formula; symmetry; system; functional; remark; result
WCr2; Fd-3m; -; MS-B86bl; -; DOS near EF (about ±0.4 eV) 1.193 states/eV per atom
chromium disulfide; Pa-3; -; r²SCAN; -; "DOS near EF (about ±0.4 eV) 0.163 states/eV per atom; spin polarisation of the electronic states near the Fermi level 35.68 %; highest spin moment of any atom 2.809 μ_B"
strontium cobalt tungstate; P21/c; neutral missing cobalt atom, 40 atoms/cell; r²SCAN; doubtful: the cell isn't fully relaxed; "DOS near EF (about ±0.4 eV) 0.116 states/eV per atom; spin polarisation of the electronic states near the Fermi level -92.34 %; net spin magnetic moment per cell 11 μ_B; highest spin moment of any atom 3.010 μ_B"
scandium monogermanide; Pnma; lead-for-germanium substitution, Pb doping level: 25%; HISS; -; DOS near EF (about ±0.4 eV) 0.370 states/eV per atom
YPt3Ga4; P4/mmm; -; r²SCAN; -; DOS near EF (about ±0.4 eV) 0.438 states/eV per atom
Sr2CoCuP2; P-6m2; neutral phosphorus antisite on the copper site, 24 atoms/cell; HSE12s; -; "DOS near EF (about ±0.4 eV) 0.177 states/eV per atom; spin polarisation of the electronic states near the Fermi level 2.98 %; highest spin moment of any atom 2.036 μ_B"
ZrCu4Al8; C2/m; Cd substituting for Al (12-fold site), 1 in 16; HSE06; -; DOS near EF (about ±0.4 eV) 0.263 states/eV per atom
Ag3CuCo2Sn2; R-3m; -; LDA; -; DOS near EF (about ±0.4 eV) 0.641 states/eV per atom